{"compound": "BaSrMgTe3", "space_group": "Pnma", "method": "HSE06 hybrid DFT", "computed least direct gap [eV]": 2.26, "computed band gap with spin-orbit coupling [eV]": 2.01, "computed least direct gap with spin-orbit coupling [eV]": 2.01}
{"compound": "KTi6S8", "space_group": "P-3", "method": "r2SCAN meta-GGA", "states at the Fermi level per eV per atom of its element (Ti 3d)": 0.97, "states at the Fermi level per eV per atom of its element (S 3p)": 0.069}
{"compound": "PaTa6Cl18", "space_group": "R-3", "method": "r2SCAN+rVV10", "energy above hull [meV/atom]": 0.0, "cohesive energy [eV/atom]": 4.94, "density [g/cm³]": 5.11, "formation energy with spin-orbit coupling [eV/atom]": -1.716}
{"compound": "LaPtInGa2", "space_group": "P4/nmm", "method": "r2SCAN meta-GGA", "reflectance (450 nm) [%]": 56, "reflectance (550 nm) [%]": 60, "reflectance (633 nm) [%]": 61, "reflectance (650 nm) [%]": 61}